First-principles data

According to PBE, MgCd2O3 (P3m1, no. 156) has an energy of formation of -1.52 eV per atom.

According to PW91, InGaAl2N4 (P-42m, no. 111) has a computed band gap of 1.95 eV.

At the GLLB-SC level, CdZnSiTe4 (Ama2, no. 40) shows a computed band gap of 2.32 eV.

At the r2SCAN level, In3AlAs4 (Cm) (Cm order with 46% unlike pairs) shows a volume of 26.9 Å³ per atom.